Crystal, Space group, Case, Method, Remark, Result
m-hafnium oxide, -, "C_O center, O site with 3 Hf ligands, mean bond length 2.08 Å, net spin moment 1 μB when the charge is +5 and 0 μB when it is +4", DD-r2SCAN, it has rearranged away from the named sites; one charge is never the lowest (negative U); such values missed their lab check, "Franck–Condon energy EFC in final charge state +4, from the ground-state geometry of initial charge state +5 3.15 eV"
wurtzite GaN, P63mc, "vacancy of N, net spin 1 μB at charge +2 and 0 μB at charge +1", HISS, one charge is never the lowest (negative U); such values missed their lab check, "Franck–Condon energy EFC in final charge state +2, from the ground-state geometry of initial charge state +1 0.93 eV; Huang–Rhys factor for lattice relaxation after the charge-state change +1 → +2, evaluated in charge state +2 37; effective phonon frequency ħΩ for charge state +2 in the +2/+1 configuration coordinate diagram 23 meV; Franck–Condon energy EFC in final charge state +1, from the ground-state geometry of initial charge state +2 1.01 eV; Huang–Rhys factor for lattice relaxation after the charge-state change +2 → +1, evaluated in charge state +1 36; effective phonon frequency ħΩ for charge state +1 in the +2/+1 configuration coordinate diagram 25 meV"
β-silicon nitride, "P63/m, no. 176", "Ir_i center, net magnetization 2 μB (q = +1), 1 μB (q = 0)", HISS, such values missed their lab check, "Franck–Condon energy EFC in final charge state +1, from the ground-state geometry of initial charge state 0 1.66 eV; Huang–Rhys factor for lattice relaxation after the charge-state change 0 → +1, evaluated in charge state +1 99; effective phonon frequency ħΩ for charge state +1 in the +1/0 configuration coordinate diagram 15 meV; Franck–Condon energy EFC in final charge state 0, from the ground-state geometry of initial charge state +1 1.13 eV; Huang–Rhys factor for lattice relaxation after the charge-state change +1 → 0, evaluated in charge state 0 63; effective phonon frequency ħΩ for charge state 0 in the +1/0 configuration coordinate diagram 15 meV"
diamond cubic Si, Fd-3m, "Cu on Si's site, net spin 0 μB at charge -1 and 1 μB at charge -2", r2SCAN meta-GGA, the spin is unsure; such values missed their lab check, "Franck–Condon energy EFC in final charge state -1, from the ground-state geometry of initial charge state -2 0.08 eV; Huang–Rhys factor for lattice relaxation after the charge-state change -2 → -1, evaluated in charge state -1 3.6; effective phonon frequency ħΩ for charge state -1 in the -1/-2 configuration coordinate diagram 21 meV; Franck–Condon energy EFC in final charge state -2, from the ground-state geometry of initial charge state -1 0.08 eV; Huang–Rhys factor for lattice relaxation after the charge-state change -1 → -2, evaluated in charge state -2 3.9; effective phonon frequency ħΩ for charge state -2 in the -1/-2 configuration coordinate diagram 21 meV"
InGaZnO4 (IGZO), "P2/m, no. 10", "Re_Ga center, cation-ordered structure, total magnetic moment 2 μB for q = +2 and 3 μB for q = +1", DD-r2SCAN, from an extrapolated curve; such values missed their lab check, "Franck–Condon energy EFC in final charge state +1, from the ground-state geometry of initial charge state +2 1.39 eV; Huang–Rhys factor for lattice relaxation after the charge-state change +2 → +1, evaluated in charge state +1 44"
wurtzite aluminum nitride, -, "Cd_Al center, net magnetization 2 μB (q = +1), 1 μB (q = 0)", HISS, such values missed their lab check, "Franck–Condon energy EFC in final charge state +1, from the ground-state geometry of initial charge state 0 0.62 eV; Huang–Rhys factor for lattice relaxation after the charge-state change 0 → +1, evaluated in charge state +1 11; effective phonon frequency ħΩ for charge state +1 in the +1/0 configuration coordinate diagram 44 meV; Franck–Condon energy EFC in final charge state 0, from the ground-state geometry of initial charge state +1 0.70 eV; Huang–Rhys factor for lattice relaxation after the charge-state change +1 → 0, evaluated in charge state 0 12; effective phonon frequency ħΩ for charge state 0 in the +1/0 configuration coordinate diagram 51 meV"
4H-silicon carbide, -, "Si_i center, net magnetization 1 μB (q = -1), 0 μB (q = -2)", HSE06 hybrid DFT, one charge is never the lowest (negative U); such values missed their lab check, "Franck–Condon energy EFC in final charge state -1, from the ground-state geometry of initial charge state -2 0.48 eV; Huang–Rhys factor for lattice relaxation after the charge-state change -2 → -1, evaluated in charge state -1 10; effective phonon frequency ħΩ for charge state -1 in the -1/-2 configuration coordinate diagram 42 meV; Franck–Condon energy EFC in final charge state -2, from the ground-state geometry of initial charge state -1 0.46 eV; Huang–Rhys factor for lattice relaxation after the charge-state change -1 → -2, evaluated in charge state -2 9.1; effective phonon frequency ħΩ for charge state -2 in the -1/-2 configuration coordinate diagram 45 meV"
low quartz (silica), -, "P_O center, overall spin moment 1 μB when the defect charge is +4, 0 μB when it is +3, metastable arrangement when it is +3", DD-r2SCAN, it has rearranged away from the named sites; one charge is never the lowest (negative U); a lower electronic state was found; an unsure charge correction; such values missed their lab check, "Franck–Condon energy EFC in final charge state +4, from the ground-state geometry of initial charge state +3 1.26 eV; Huang–Rhys factor for lattice relaxation after the charge-state change +3 → +4, evaluated in charge state +4 28; effective phonon frequency ħΩ for charge state +4 in the +4/+3 configuration coordinate diagram 37 meV; Franck–Condon energy EFC in final charge state +3, from the ground-state geometry of initial charge state +4 1.19 eV; Huang–Rhys factor for lattice relaxation after the charge-state change +4 → +3, evaluated in charge state +3 32; effective phonon frequency ħΩ for charge state +3 in the +4/+3 configuration coordinate diagram 29 meV"
zinc-blende SiGe, F-43m, "vacancy of Ge next to interstitial F, an ordered alloy, net spin 0 μB at charge +1 and 1 μB at charge 0", HISS, the same atoms are lower as another defect; one charge is never the lowest (negative U); such values missed their lab check, "Franck–Condon energy EFC in final charge state +1, from the ground-state geometry of initial charge state 0 0.21 eV; Huang–Rhys factor for lattice relaxation after the charge-state change 0 → +1, evaluated in charge state +1 13; effective phonon frequency ħΩ for charge state +1 in the +1/0 configuration coordinate diagram 16 meV; Franck–Condon energy EFC in final charge state 0, from the ground-state geometry of initial charge state +1 0.19 eV; Huang–Rhys factor for lattice relaxation after the charge-state change +1 → 0, evaluated in charge state 0 12; effective phonon frequency ħΩ for charge state 0 in the +1/0 configuration coordinate diagram 16 meV"
monoclinic zirconia, "P21/c, no. 14", "Li_Zr center, net magnetization 0 μB (q = -1), 1 μB (q = -2)", r2SCAN meta-GGA, one charge is never the lowest (negative U); from an extrapolated curve; such values missed their lab check, "Franck–Condon energy EFC in final charge state -1, from the ground-state geometry of initial charge state -2 2.91 eV; Franck–Condon energy EFC in final charge state -2, from the ground-state geometry of initial charge state -1 3.66 eV"
HfZrO4, Pc, "vacancy of O, on the O site with 2 Hf + 2 Zr neighbours at a mean 2.19 Å, net spin 1 μB at charge +1 and 0 μB at charge 0, in a metastable form at charge +1", r2SCAN meta-GGA, such values missed their lab check, "Franck–Condon energy EFC in final charge state +1, from the ground-state geometry of initial charge state 0 0.91 eV; Huang–Rhys factor for lattice relaxation after the charge-state change 0 → +1, evaluated in charge state +1 27; effective phonon frequency ħΩ for charge state +1 in the +1/0 configuration coordinate diagram 26 meV; Franck–Condon energy EFC in final charge state 0, from the ground-state geometry of initial charge state +1 0.87 eV; Huang–Rhys factor for lattice relaxation after the charge-state change +1 → 0, evaluated in charge state 0 25; effective phonon frequency ħΩ for charge state 0 in the +1/0 configuration coordinate diagram 27 meV"
cubic gallium arsenide, -, "Si_Ga–Va_As, net magnetization 1 μB (q = +1), 0 μB (q = 0)", r2SCAN meta-GGA, one charge is never the lowest (negative U); such values missed their lab check, "Franck–Condon energy EFC in final charge state +1, from the ground-state geometry of initial charge state 0 0.21 eV; Huang–Rhys factor for lattice relaxation after the charge-state change 0 → +1, evaluated in charge state +1 13; effective phonon frequency ħΩ for charge state +1 in the +1/0 configuration coordinate diagram 15 meV; Franck–Condon energy EFC in final charge state 0, from the ground-state geometry of initial charge state +1 0.28 eV; Huang–Rhys factor for lattice relaxation after the charge-state change +1 → 0, evaluated in charge state 0 15; effective phonon frequency ħΩ for charge state 0 in the +1/0 configuration coordinate diagram 18 meV"
diamond-cubic Ge, Fd-3m, "vacancy of Ge next to interstitial H, net spin 1 μB at charge -2 and 0 μB at charge -3", HSE06 hybrid DFT, less sure for a partly filled level; such values missed their lab check, "Franck–Condon energy EFC in final charge state -2, from the ground-state geometry of initial charge state -3 0.05 eV; Huang–Rhys factor for lattice relaxation after the charge-state change -3 → -2, evaluated in charge state -2 3.9; effective phonon frequency ħΩ for charge state -2 in the -2/-3 configuration coordinate diagram 13 meV; Franck–Condon energy EFC in final charge state -3, from the ground-state geometry of initial charge state -2 0.06 eV; Huang–Rhys factor for lattice relaxation after the charge-state change -2 → -3, evaluated in charge state -3 4.0; effective phonon frequency ħΩ for charge state -3 in the -2/-3 configuration coordinate diagram 14 meV"
hexagonal La2O3, P-3m1, "vacancy of La, net spin 0 μB at charge -1 and 1 μB at charge -2, in a metastable form at charge -2", HISS, a lower electronic state was found; one charge is never the lowest (negative U); such values missed their lab check, "Franck–Condon energy EFC in final charge state -1, from the ground-state geometry of initial charge state -2 3.32 eV; Franck–Condon energy EFC in final charge state -2, from the ground-state geometry of initial charge state -1 3.48 eV"
alpha-Al2O3, R-3c, "Sb on Al's site, net spin 1 μB at charge -3 and 0 μB at charge -4, in a metastable form at charge -3", HSE06 hybrid DFT, one charge is never the lowest (negative U); an unsure charge correction; such values missed their lab check, "Franck–Condon energy EFC in final charge state -3, from the ground-state geometry of initial charge state -4 1.47 eV; Huang–Rhys factor for lattice relaxation after the charge-state change -4 → -3, evaluated in charge state -3 45; effective phonon frequency ħΩ for charge state -3 in the -3/-4 configuration coordinate diagram 26 meV; Franck–Condon energy EFC in final charge state -4, from the ground-state geometry of initial charge state -3 1.48 eV; Huang–Rhys factor for lattice relaxation after the charge-state change -3 → -4, evaluated in charge state -4 45; effective phonon frequency ħΩ for charge state -4 in the -3/-4 configuration coordinate diagram 26 meV"
ZB indium phosphide, -, "Ir_In center, net magnetization 0 μB (q = +2), 1 μB (q = +1)", r2SCAN meta-GGA, such values missed their lab check, "Franck–Condon energy EFC in final charge state +2, from the ground-state geometry of initial charge state +1 0.14 eV; Huang–Rhys factor for lattice relaxation after the charge-state change +1 → +2, evaluated in charge state +2 9.0; effective phonon frequency ħΩ for charge state +2 in the +2/+1 configuration coordinate diagram 14 meV; Franck–Condon energy EFC in final charge state +1, from the ground-state geometry of initial charge state +2 0.15 eV; Huang–Rhys factor for lattice relaxation after the charge-state change +2 → +1, evaluated in charge state +1 9.1; effective phonon frequency ħΩ for charge state +1 in the +2/+1 configuration coordinate diagram 15 meV"
sinoite (disilicon dinitride oxide), -, "Sn_Si center, net magnetization 1 μB (q = -1), 0 μB (q = -2)", r2SCAN meta-GGA, one charge is never the lowest (negative U); such values missed their lab check, "Franck–Condon energy EFC in final charge state -1, from the ground-state geometry of initial charge state -2 1.95 eV; Franck–Condon energy EFC in final charge state -2, from the ground-state geometry of initial charge state -1 1.81 eV"